1. aminated monoclinic HfO₂(001) with 3.8 × 10¹⁴ cm⁻² bridging NH₂ and 3.8 × 10¹⁴ cm⁻² bridging OH, surface Hf atom (bonded to 6 O; 1.7 Å below the adsorbate-free surface's top heavy atom) beside reacted Sn(NMe2)4 (turned into C8H25N4Sn (with H from the slab, on Hf and N)), adsorbed at a surface density of 0.95 × 10¹⁴ per cm²: HSE06 ΔSCF on r²SCAN+rVV10 geometries (remark: its lab check passed, but had no case like this; the surface is metastable, as it has a lower form; its calibration, in a metal, may not carry over; other products may be lower; less sure for a transition metal in a compound) Hf 4f7/2 BE (vs. E_vac of the adsorbate-free surface, one-point calibration to experiment) 20.35 eV